Calculated properties

anatase titanium(IV) oxide [I41/amd, tetragonal], +1.5% axial strain in the [110] direction
functional: PBEsol
energy relative to the unstrained cell: 1.330 meV/atom
uniaxial stress, positive in tension: 2.566 GPa

chlorargyrite (silver monochloride), +1.6% [111] uniaxial strain, lateral dimensions fixed
functional: r2SCAN
energy relative to the unstrained cell: 0.973 meV/atom
uniaxial stress, positive in tension: 0.907 GPa

Zn2Si2PAs3 [C2, monoclinic], under biaxial strain of +3% in the (001) plane
functional: PET-OMat-S (machine-learned potential)
energy relative to the unstrained cell: 16.16 meV/atom
mean in-plane stress, positive in tension: 3.846 GPa

YFI2 [P63/mmc, hexagonal], under biaxial strain of +1.5% in the (11-20) plane
functional: r2SCAN+D3(BJ)
energy relative to the unstrained cell: 1.947 meV/atom
mean in-plane stress, positive in tension: 0.704 GPa

Ca2LaTaO6 [C2/m, monoclinic], applied [100]–[010] shear of +2.25%
functional: MACE-MPA-0 (machine-learned potential)
energy relative to the unstrained cell: 0.454 meV/atom
shear stress: 0.445 GPa

TaNbCo2Si2 [P-4m2, tetragonal], under biaxial strain of -0.75% in the (001) plane
functional: MACE-MPA-0 (machine-learned potential)
energy relative to the unstrained cell: 1.605 meV/atom
mean in-plane stress, positive in tension: -2.256 GPa

Ru2RhNiAl4 [Pmm2, orthorhombic], -3% [100] uniaxial strain, lateral dimensions fixed
functional: MACE-MPA-0 (machine-learned potential)
energy relative to the unstrained cell: 13.03 meV/atom
uniaxial stress, positive in tension: -10.98 GPa

ilmenite-type zinc metasilicate [R-3, rhombohedral], -1.5% axial strain in the [1-100] direction
functional: PBEsol
energy relative to the unstrained cell: 2.123 meV/atom
uniaxial stress, positive in tension: -4.965 GPa

SnGeO4 [Pmmm, orthorhombic], +1.5% axial strain in the [100] direction
functional: PBEsol
energy relative to the unstrained cell: 2.373 meV/atom
uniaxial stress, positive in tension: 4.619 GPa

NbZr2C [Cmcm], +2% biaxial strain in the (010) plane
functional: PET-OMat-S (machine-learned potential)
energy relative to the unstrained cell: 10.14 meV/atom
mean in-plane stress, positive in tension: 4.614 GPa

Li4SrSb2 [R-3m, rhombohedral], applied [1-100]–[0001] shear of +4.5%
functional: PBEsol
energy relative to the unstrained cell: 2.813 meV/atom
shear stress: 0.878 GPa

SrCaAuSb [F-43m], +1.5% uniaxial strain along [100], other dimensions held
functional: r2SCAN+rVV10
energy relative to the unstrained cell: 1.373 meV/atom
uniaxial stress, positive in tension: 1.099 GPa